First-principles data

1. perovskite KCoF3: hybrid DFT (HSE06) calculated Eg 5.09 eV
2. ErPdBi (#216): r2SCAN, corrected for spin-orbit coupling (remark: 4f levels left out) calculated Eg 0.00 eV